First-principles data

Q: What does HSE06 give for In2Al5As4Sb3 (R3m) (on the lattice of Ga2Al5As4Sb3)?
A: The calculated Eg (direct) is 0.546 eV.

Task: estimate the M06-SX result for Pb4SSe2Te (P2/m).
Answer: calculated Eg (direct) 0.711 eV

Task: estimate the M06-HF result for Zr2N2O (I4/mmm).
Answer: calculated Eg (direct) 8.718 eV

Q: What does HSE06 give for GeSi7 (P-4m2)?
A: The calculated Eg (direct) is 1.260 eV.

Q: What does MVS give for RhAl3S6 (R-3) (+1.6% strain applied along the [0001] axis)?
A: The calculated Eg (direct) is 1.312 eV.

Task: estimate the LDA result for Sr2CdI6 (P-31m) (at 4.5 GPa).
Answer: calculated Eg (direct) 1.817 eV

Q: What does optB88-vdW give for AgCuHfSe3 (Cmcm)?
A: The calculated Eg (direct) is 0.326 eV.

Q: What does HSE06 give for CdSiN2 (I-42d) (2 GPa)?
A: The calculated Eg (direct) is 3.733 eV.

Task: estimate the HSE06 result for K2HfF4BrCl (Cm) (at 1.5 GPa).
Answer: calculated Eg (direct) 6.690 eV

Task: estimate the rVV10 result for Hf4TiS6Se4 (P3m1) (+0.5% uniaxial strain along [1-100]).
Answer: calculated Eg (direct) 0.304 eV

Task: estimate the HSE06 result for SnGeHfO6 (P312).
Answer: calculated Eg (direct) 3.596 eV

Q: What does HSE06 give for BaNbNO2 (P4mm) (in the unit cell of SrNbNO2)?
A: The calculated Eg (direct) is 3.486 eV.